Simulation summary

DFT (PBEsol) predicts that B diffusion along the Σ17 (530)[001] symmetric tilt grain boundary in bcc W (remark: the same calculation in r2SCAN missed its lab check) has a segregation energy relative to the most stable site in bulk W (negative = favourable) of -3.86 eV.